With r²SCAN+rVV10, we obtain for rhombohedral CeAg3Cl8 (#166) an average Bader charge of Ag of 0.72 e, an average Bader charge of Ce of 2.20 e and an average Bader charge of Cl of -0.54 e. Calculations on monoclinic K2MnPu2Se6 (#12) with r²SCAN+rVV10 yield an E_hull of 63 meV atom⁻¹, an atomization energy per atom of 4.09 eV atom⁻¹ and a crystal density of 5.54 g cm⁻³. Calculations on tetragonal Y5P4O (#79) with r2SCAN yield a minimum yttrium–oxygen bond distance d_min of 2.21 angstrom and a minimum yttrium–phosphorus bond distance d_min of 2.76 angstrom. With r²SCAN+rVV10, we obtain for orthorhombic AgBiSnS4 (#74) a m_e* (DOS) of 0.32 mₑ, a conduction band effective density of states N_c at room temperature of 4.5e+18 cm^-3, a splitting between the lowest and second-lowest conduction bands of 0.06 eV, an effective mass of a hole (m*_h) of 1.4 mₑ, a DOS effective mass m*_DOS (holes) of 2.5 mₑ and a N_V (300 K) of 9.9e+19 cm^-3.